RPA@r²SCAN gives intermetallic In3Au (Fm-3m, #225) (remark: doubtful: the cell and its end members may not have kept one structure) a mixing energy relative to Au and In in the Im-3m structure of -9.612 meV atom⁻¹.